DFT results

Formula & Symmetry & Case & Theory & Remark & Result & measured \\
\hline
m-zirconium(IV) oxide & - & defect pair of gallium at the zirconium position and hafnium at the zirconium position (Ga_Zr–Hf_Zr) & r²SCAN & the host may rearrange around Ga_Zr–Hf_Zr(+1); the host may rearrange around Ga_Zr–Hf_Zr(+2) & E(+2/+1) - E_VBM -0.30 eV & - \\
BaSi7N10 & Pc & interstitial nitrogen (N_i) & r2SCAN with HSE06 band edges & - & E(+2/+1) - E_VBM 0.63 eV; E_CBM - E(+2/+1) 4.64 eV; E(+1/0) - E_VBM 1.62 eV; E_CBM - E(+1/0) 3.65 eV; E(0/-1) - E_VBM 3.06 eV; E_CBM - E(0/-1) 2.21 eV & - \\
Li3BN2 & P21/c & Co on Li's site, site 4e at 0.24 0.21 0.31 & r2SCAN with HSE06 band edges & - & E(-1/-2) - E_VBM 4.05 eV; E_CBM - E(-1/-2) 0.65 eV & - \\
calcium metagermanate perovskite & Pnma & lanthanum at the calcium position (La_Ca) & r2SCAN with HSE06 band edges & - & E(+1/0) - E_VBM 3.86 eV; E_CBM - E(+1/0) 0.02 eV & - \\
PtSi3As2 & P1 & oxygen at the arsenic position (O_As), Wyckoff position 1a (0.94, 0.56, 0.59) & r2SCAN with HSE06 band edges & - & E(+1/0) - E_VBM 0.25 eV; E_CBM - E(+1/0) 0.51 eV; E(0/-1) - E_VBM 0.72 eV; E_CBM - E(0/-1) 0.05 eV & - \\
MgGa2Se2S2 & R-3m & zinc at the gallium position (Zn_Ga) & r2SCAN+rVV10 with HSE06 band edges & - & E(+1/0) - E_VBM 0.50 eV; E_CBM - E(+1/0) 1.88 eV; E(0/-1) - E_VBM 0.66 eV; E_CBM - E(0/-1) 1.72 eV & - \\
3C-gallium monophosphide & - & nickel at the gallium position (Ni_Ga) & r2SCAN with HSE06 band edges & further charges may be stable & E(0/-1) - E_VBM 0.67 eV; E_CBM - E(0/-1) 1.60 eV; E(-1/-2) - E_VBM 1.62 eV; E_CBM - E(-1/-2) 0.64 eV; E(-2/-3) - E_VBM 2.25 eV; E_CBM - E(-2/-3) 0.02 eV & GaP (F-43m): defect level above the valence band = 0.5 eV (for Ni, single acceptor (0/-)), defect level below the conduction band = 0.82 eV (for Ni, acceptor, one of two levels), defect level above the valence band = 1.55 eV (for Ni, double acceptor (2-/-), substitutional on cation site), defect level below the conduction band = 0.82 eV (for Ni, second acceptor, substitutional, DLTS and transient capacitance) \\
zinc-blende gallium monoarsenide & F-43m & defect pair of copper at the gallium position and nitrogen at the arsenic position (Cu_Ga–N_As) & HSE & - & E(0/-1) - E_VBM 0.12 eV; E_CBM - E(0/-1) 1.23 eV; E(-1/-2) - E_VBM 0.46 eV; E_CBM - E(-1/-2) 0.89 eV & - \\
ordered CuAlTe1.5Se0.5 & C2 & magnesium at the copper position (Mg_Cu) & r2SCAN+rVV10 with HSE06 band edges & - & E(+1/-1) - E_VBM 1.90 eV; E_CBM - E(+1/-1) 0.14 eV & - \\
SrAs2O6 & P-31m & interstitial arsenic (As_i) & r2SCAN with HSE06 band edges & - & E(0/-1) - E_VBM 4.81 eV; E_CBM - E(0/-1) 0.79 eV & - \\
cubic diamond (carbon) & - & defect pair of a magnesium substitutional and a sulfur substitutional (Mg_C–S_C) & HSE & - & E(+2/+1) - E_VBM 0.32 eV; E_CBM - E(+2/+1) 4.99 eV; E(+1/0) - E_VBM 1.05 eV; E_CBM - E(+1/0) 4.26 eV; E(0/-2) - E_VBM 5.24 eV; E_CBM - E(0/-2) 0.06 eV & - \\
LaCuTeS & P21/c & magnesium at the copper position (Mg_Cu) & r2SCAN with HSE06 band edges & - & E(+1/0) - E_VBM 1.05 eV; E_CBM - E(+1/0) 0.01 eV & - \\
marcasite-type ruthenium ditelluride & - & bromine at the tellurium position (Br_Te) & r2SCAN with HSE06 band edges & - & E(+1/0) - E_VBM 0.46 eV; E_CBM - E(+1/0) 0.62 eV; E(0/-1) - E_VBM 0.80 eV; E_CBM - E(0/-1) 0.28 eV & - \\
Sr2CrN3 & P-1 & hydrogen in an interstitial position (H_i) & r2SCAN with HSE06 band edges & - & E(+1/-1) - E_VBM 1.24 eV; E_CBM - E(+1/-1) 0.71 eV & - \\
ZnSc2O4 & Fd-3m & Zn vacancy & r2SCAN with HSE06 band edges & - & E(-1/-2) - E_VBM 1.05 eV; E_CBM - E(-1/-2) 3.83 eV & - \\
pre-perovskite lead(II) titanate & I4/m & vacant lead site (Va_Pb) & HSE & further charges may be stable & E(+2/+1) - E_VBM 0.21 eV; E_CBM - E(+2/+1) 3.31 eV; E(+1/-2) - E_VBM 0.96 eV; E_CBM - E(+1/-2) 2.55 eV & - \\
Y4Ti3GeO14 & R-3m & vacant oxygen site (Va_O), Wyckoff site 18h, x = 0.13, y = 0.87, z = 0.44 & DD-RSH-CAM & further charges may be stable & E(+2/+1) - E_VBM 4.18 eV; E_CBM - E(+2/+1) 1.52 eV; E(+1/0) - E_VBM 4.62 eV; E_CBM - E(+1/0) 1.08 eV & - \\
pyrite-type CdS2 & Pa-3 & Br on S's site & HSE & - & E(+1/0) - E_VBM 0.29 eV; E_CBM - E(+1/0) 1.91 eV; E(0/-1) - E_VBM 0.57 eV; E_CBM - E(0/-1) 1.63 eV & - \\
skippenite (Bi2TeSe2) & - & tellurium on the selenium site (Te_Se) & HSE & - & E(+2/0) - E_VBM 0.17 eV; E_CBM - E(+2/0) 1.03 eV & - \\
xenotime-type scandium(III) phosphate & - & interstitial oxygen (O_i) & DD-RSH-CAM & - & E(+1/0) - E_VBM 2.17 eV; E_CBM - E(+1/0) 6.70 eV; E(0/-2) - E_VBM 5.02 eV; E_CBM - E(0/-2) 3.85 eV & - \\
Cu2ZnSiTeS3 & Cm & aluminum at the silicon position (Al_Si) & r2SCAN with HSE06 band edges & - & E(0/-1) - E_VBM 0.20 eV; E_CBM - E(0/-1) 1.64 eV & - \\
BeSiAsP & I212121 & carbon at the phosphorus position (C_P) & r2SCAN with HSE06 band edges & - & E(0/-1) - E_VBM 0.07 eV; E_CBM - E(0/-1) 1.46 eV & - \\
LiCa7Ge3H3 & Pnma & interstitial lithium (Li_i) & HSE & - & E(+1/0) - E_VBM 1.23 eV; E_CBM - E(+1/0) 0.01 eV & - \\
pseudocubic Si3P4 & P-43m & sulfur at the phosphorus position (S_P) & HSE & further charges may be stable & E(+1/0) - E_VBM 0.97 eV; E_CBM - E(+1/0) 0.04 eV & - \\